DFT results

Sn3S4Se2, P substitutional on Se in a sheet, 25% P-doped; hybrid DFT (HSE06); work function 6.5 eV
Zr4TiZn(110) surface [P4/mmm, tetragonal], slab thickness = 8.7 Å; DFT-PBEsol; work function 4.0 eV
VPt4(110) surface [I4/m, tetragonal], slab thickness = 13.0 Å; DFT-PBEsol; work function 5.1 eV
ordered GeS0.25Se0.75, In substitutional on Ge (site 1 of 3) in a sheet, sublattice concentration 1/16; hybrid DFT (HSE06) (remark: doubtful: the k-mesh, or the interpolation on it, may be too coarse); work function 4.1 eV
V3PN(110) surface [Cmcm, orthorhombic], slab thickness = 8.8 Å; DFT (r2SCAN); work function 3.9 eV
Nb2FeGa3(10-10) surface [P6_3/mmc, hexagonal], slab thickness = 13.1 Å; DFT-PBEsol; work function 4.1 eV
scandium monoxide(11-20) surface [R-3m, rhombohedral], slab thickness = 13.1 Å; rev-vdW-DF2; work function 3.0 eV
Sc4HfAl2(10-11) surface [R-3m, rhombohedral], slab thickness = 4.1 Å; DFT-PBEsol; work function 3.5 eV
RhSbSe4, As substituting for Se (next to 1 Rh and 2 Sb) in a sheet, 1 in 24; DFT (r2SCAN); work function 5.8 eV
Ta2Nb [P-3m1], (10-10) surface, 16.1 Å film; DFT (r2SCAN); work function 3.9 eV
Ti2WAl(110) surface [Fm-3m, cubic], slab thickness = 6.7 Å; AM05; work function 4.1 eV
Ni7In3(100) surface [C2/m, monoclinic], slab thickness = 13.0 Å; r2SCAN+rVV10; work function 4.5 eV
alpha-molybdenum diboride(11-20) surface [P6/mmm, hexagonal], slab thickness = 6.0 Å; optB86b-vdW; work function 5.5 eV
Ti2Rh(001) surface [I4/mmm, tetragonal], slab thickness = 9.7 Å; r2SCAN-L; work function 4.1 eV
CuAl6(001) surface [I4/mmm, tetragonal], slab thickness = 13.4 Å; DFT-PBEsol; work function 4.4 eV
AgTeSe4 [P2/c], (110) surface, 4.0 Å film; DFT (r2SCAN); work function 5.0 eV
Hf2ZrTiSe8, Cl substituting for Se (site 2 of 4) in a sheet, 1 in 16; DFT-PBEsol; work function 5.1 eV
Ti2Nb2C3 [C2/m], (001) surface, 10.5 Å film; hybrid DFT (HSE06); work function 3.3 eV
LaPdZnGe2(100) surface [I-4m2, tetragonal], slab thickness = 8.4 Å; r2SCAN+SOC; work function 3.9 eV
GdCoSi3(100) surface [I4mm, tetragonal], slab thickness = 8.1 Å; hybrid DFT (HSE06); work function 4.1 eV
Ta2W3(101) surface [P4/mmm, tetragonal], slab thickness = 12.5 Å; optB88-vdW; work function 4.0 eV
Hf6In2N(0001) surface [P-3m1, trigonal], slab thickness = 10.2 Å; r2SCAN+SOC; work function 4.3 eV
Y5NiAu4 [P4/mmm], (101) surface, 6.9 Å film; HISS; work function 3.3 eV
Y3Ni2CuAl3, slab cut parallel to the (10-10) plane, ≈12-Å-thick layer, indices in the ordered crystal's lattice basis; DFT-PBEsol; work function 3.1 eV
CoNi2, slab cut parallel to the (001) plane, approximately 10 Å thick, with Ru on the outermost Ni sites; HSE03; work function 4.9 eV
TaSn3S8 [C2/m, monoclinic], two-dimensional (2D) nanosheet, 1L; HSE06+D3(BJ); work function 5.5 eV
Ta2WMo6, slab cut parallel to the (100) plane, ≈12-Å-thick layer, indices in the ordered crystal's lattice basis; hybrid DFT (HSE06); work function 3.9 eV
Pd4NiAl5(110) surface [P4/mmm, tetragonal], slab thickness = 8.5 Å; r2SCAN+rVV10; work function 4.9 eV
MgSc5Ir4(110) surface [P4/mmm, tetragonal], slab thickness = 4.4 Å; optB88-vdW; work function 3.8 eV
Sr6Sb3O2, (101) film, about 15 Å thick (on the ordered crystal's own axes), with C for the outermost O; DFT-PBEsol; work function 3.4 eV
CoNi4Al5(100) surface [C2/m, monoclinic], slab thickness = 11.7 Å; HSEsol; work function 4.3 eV
RuBiAs [P21/c], (010) surface, 6.4 Å film; hybrid DFT (HSE06); work function 4.4 eV